DFT results

SnPt2SSe5 (P3m1), neutral Se-on-Pt antisite (next to 6 Se), 36-atom cell, from the pure elements
functional: r2SCAN+rVV10
energy of formation: 1.96 eV

CaPt$_{7}$Bi$_{2}$P$_{2}$ (I4/mmm), neutral calcium-on-bismuth antisite, 24-atom cell, from the pure elements
functional: SevenNet-0 (machine-learned potential)
energy of formation: -1.53 eV

Al$_{7}$P$_{3}$As$_{4}$ (R3m), neutral vacancy on the arsenic sublattice (site 4 of 4), 42-atom cell, from the pure elements
functional: r2SCAN meta-GGA
energy of formation: 4.42 eV

lithium nitridovanadate (P4$_{2}$/nmc), neutral vacancy on the lithium sublattice (next to 5 Li, 4 N and 1 V), 48-atom cell, from the pure elements
functional: r2SCAN meta-GGA
energy of formation: 2.83 eV

Ga5Al3N4P4 (R3m), neutral P vacancy (next to 1 Al and 3 Ga), 48-atom cell, from the pure elements
functional: DFT-LDA
remark: doubtful: it includes the strain energy of another functional's geometry
energy of formation: 1.85 eV

NbWS$_{3}$Te (Pm), neutral niobium-on-tungsten antisite, 36-atom cell, from the pure elements
functional: PET-OMAD-S (machine-learned potential)
remark: doubtful: it includes the strain energy of another functional's geometry
energy of formation: -0.77 eV

Ti$_{3}$Ni$_{3}$Ge$_{2}$Si (P-62m), neutral silicon-on-germanium antisite, 27-atom cell, from the pure elements
functional: HSE06 hybrid DFT
remark: doubtful: it includes the strain energy of another functional's geometry
energy of formation: -0.42 eV

HfTi$_{3}$O$_{8}$ (Cm), neutral vacancy on the titanium sublattice (site 1 of 3), 36-atom cell, from the pure elements
functional: r2SCAN meta-GGA
energy of formation: 16.57 eV

TiTaW$_{2}$ (P-3m1), neutral vacancy on the tungsten sublattice (next to 4 Ta, 3 Ti and 1 W), 36-atom cell, from the pure elements
functional: r2SCAN meta-GGA
energy of formation: 2.84 eV

Hf2V3Pt (R-3m), neutral Pt-on-V antisite, 24-atom cell, from the pure elements
functional: TM
remark: doubtful: the cell isn't fully relaxed
energy of formation: -1.22 eV

AgNi$_{2}$GaF$_{8}$ (Cmmm), neutral vacancy on the fluorine sublattice (4-fold site), 24-atom cell, from the pure elements
functional: DFT-LDA
remark: doubtful: it includes the strain energy of another functional's geometry
energy of formation: 3.28 eV

Zr$_{2}$PdNiCu$_{2}$Ga$_{2}$ (P-4m2), neutral nickel-on-gallium antisite, 32-atom cell, from the pure elements
functional: r2SCAN+rVV10
energy of formation: 1.30 eV

Nb$_{4}$InGaC$_{2}$ (P-6m2), neutral argon interstitial, 32-atom cell, from the pure elements
functional: HSE06 hybrid DFT
remark: doubtful: it includes the strain energy of another functional's geometry
energy of formation: 7.50 eV

Mg$_{6}$InGa$_{5}$ (C2/m), neutral vacancy on the magnesium sublattice (next to 6 Ga, 2 In and 4 Mg), 24-atom cell, from the pure elements
functional: DFT (PBEsol)
energy of formation: 0.68 eV

InGa2Al2N5 (Imm2), neutral In-on-Al antisite, 30-atom cell, from the pure elements
functional: r2SCAN+rVV10
energy of formation: 3.52 eV

Au3Ag7Sn (P3m1), neutral Sn interstitial, 33-atom cell, from the pure elements
functional: r2SCAN meta-GGA
remark: doubtful: the cells may differ in a second way, such as a distortion that only some of them made, so their differences needn't come from the stated change
energy of formation: -0.52 eV